According to r²SCAN, an O atom (bonded to 2 In and 1 Ga; 3.10 Å from the defect) at interstitial H (charge -1; as a hydroxyl; nearest metals Ga at 2.4 Å, In at 2.5 Å, Zn at 2.7 Å, In at 2.9 Å and In at 3.0 Å) in low-density a-InGaZnO4 model with ρ = 4.75 g·cm⁻³ (remark: such values missed their lab check; a learned potential made the glass; metals trap two of the electrons, and in HSE06 such forms are almost never as stable as charge +1) has a ¹⁷O quadrupolar coupling constant C_Q of 3.61 MHz and an EFG asymmetry parameter η of 0.49.
At the HSE06 on r2SCAN geometries level, an O atom (bonded to 2 In and 1 Ga at 1.91 to 2.15 Å) in amorphous InGaZnO_x (In/Ga/Zn molar ratio 2/1/1) (quenched structure 4, no defects) (remark: such values missed their lab check; a learned potential made the glass) shows a ¹⁷O quadrupolar coupling constant C_Q of 6.19 MHz.
According to r²SCAN, an O atom (bonded to 3 In and 1 Ga; 3.76 Å from the defect) at an O vacancy (charge +2; the missing O was bonded to 2 In, 1 Ga and 1 Zn; nearest metals In at 2.1 Å, In at 2.3 Å, Ga at 2.4 Å, Zn at 2.9 Å and Ga at 3.3 Å) in amorphous InGaZnO_x (In/Ga/Zn molar ratio 3/1/2) (remark: such values missed their lab check; a learned potential made the glass; includes a lasting rearrangement of the glass) has a ¹⁷O quadrupolar coupling constant C_Q of 3.10 MHz and an EFG asymmetry parameter η of 0.69.
According to LAK on r2SCAN geometries, an O atom (bonded to 3 In and 2 Zn; to 2 In and 2 Zn without the defect; 3.72 Å from the defect) at an O vacancy holding one H (charge -1; as H on metal; the missing O was bonded to 3 In and 1 Zn; nearest metals In at 1.7 Å, Zn at 2.0 Å, Zn at 2.2 Å, Zn at 2.7 Å and Zn at 3.0 Å) in amorphous InZnO_x (In/Zn = 1/3) (remark: such values missed their lab check; a learned potential made the glass; it may ionize in a larger cell; metals trap two of the electrons, and in HSE06 such forms are almost never as stable as charge +1) has a ¹⁷O quadrupolar coupling constant C_Q of -1.36 MHz.
At the LAK on r2SCAN geometries level, an O atom (bonded to 1 Ga and 2 Zn at 1.80 to 1.95 Å) in amorphous In-Ga-Zn oxide (In:Ga:Zn = 1:1:2) (defect-free, quenched sample 4) (remark: such values missed their lab check; a learned potential made the glass) shows a ¹⁷O quadrupolar coupling constant C_Q of 4.72 MHz.